Computed values

| formula | space group | case | theory | remark | ΔEf [eV/atom] | experiment |
|---|---|---|---|---|---|---|
| Cd2STe | Pmn21 | - | PET-OMAD-S+D3(BJ) (machine-learned potential) | - | -0.45 | - |
| Mg4Rh5Zn | P4/mmm | - | r²SCAN | - | -0.46 | - |
| BaSrAgCuO4 | Pmmm | - | PBEsol | - | -1.67 | - |
| InSnTe | R-3m | two-dimensional (2D) nanosheet, 1 layer | SG4 | doubtful: it includes the strain energy of another functional's geometry | -0.13 | - |
| Mg4Pt5Cu | P4/mmm | - | HSE06 | doubtful: it includes the strain energy of another functional's geometry | -0.83 | - |
| Sc2Cu2In | P4/mbm | - | OFR2 | doubtful: it includes the strain energy of another functional's geometry | -0.41 | - |
| Mg4ZnSTeSe3 | P1 | - | HSE06 | - | -1.23 | - |
| MoPtNi2 | I-4m2 | - | r²SCAN+rVV10 | - | -0.17 | - |
| Cs2SrSnGeSe4 | Cm | - | PBEsol | - | -1.05 | - |
| Hf3Ni2Ge4 | C2/m | - | TM | doubtful: it includes the strain energy of another functional's geometry | -0.68 | - |
| orthorhombic LaGaO3 | Pnma | - | r²SCAN | - | -3.02 | - |
| Bi2SO6 | C2/c | - | r²SCAN | - | -1.48 | - |
| TiNbMo | P3m1 | - | r²SCAN | - | -0.08 | - |
| Ni2AuZn | Pmmn | - | GAM | doubtful: it includes the strain energy of another functional's geometry | -0.05 | - |
| Pb3SnS2Se2 | P4/mmm | - | PET-OMat-S (machine-learned potential) | - | -0.51 | - |
| LuInO3 | Pnma | - | vdW-DF2 | doubtful: it includes the strain energy of another functional's geometry | -2.70 | - |
| Cr2CoIrC | C2/m | - | SevenNet-l3i5 (machine-learned potential) | - | -0.10 | - |
| Si2Sb2TeS5 | P1 | - | PBEsol+D3(BJ) | doubtful: it includes the strain energy of another functional's geometry | -0.43 | - |
| Cs2CaClI3 | Immm | - | r²SCAN | - | -2.12 | - |
| PbO (lead(II) oxide) | P63mc | - | r²SCAN+rVV10 | - | -1.19 | PbO (litharge, P4/nmm): formation enthalpy -51.5 kcal/mol, or -1.12 eV/atom (298 K) |
| Ti2SnN | P63/mmc | - | LDA | doubtful: it includes the strain energy of another functional's geometry | -1.37 | - |
| ThCu2P2 | P-3m1 | - | PBEsol | - | -0.80 | - |
| Rb2InBiBr5Cl | P1 | - | HSE06 | - | -1.33 | - |
| LaCoPdSb2 | P4/nmm | - | HSE06 | doubtful: it includes the strain energy of another functional's geometry | -0.82 | - |
| Ru2BiPb3 | C2/m | - | HSE06 | - | 0.16 | - |
| Cs2OsO4 | I-42m | - | PBEsol | - | -1.38 | - |
| Co3Ge4 | C2/m | - | RPA@r²SCAN | - | -0.05 | - |
| Y3Se2 | R-3c | - | rMS-RPBEl | doubtful: it includes the strain energy of another functional's geometry | -1.33 | - |
| ZnOsF6 | P3 | - | SevenNet-0 (machine-learned potential) | - | -1.81 | - |
| MnSe (manganese selenide) | P63mc | - | HSE06 | not the ground state; doubtful: two programs disagree under PBEsol | -1.04 | MnSe (Fm-3m): formation enthalpy -154.81 kJ/mol |
| Pd6ZnIn5 | C2/m | - | r²SCAN+SOC | doubtful: it includes the strain energy of another functional's geometry | -0.56 | - |
| MnAu5Ni6 | Pmm2 | - | r²SCAN | doubtful: it includes the strain energy of another functional's geometry | 0.11 | - |